First-principles data

Q: What does LDA give for Ca2HfZr3Ir4 [C222] (remark: doubtful: it includes the strain energy of another functional's geometry)?
A: The energy of mixing from CaHf2Ir2 and CaZr2Ir2 in the I4/mmm structure is 0.898 meV/atom.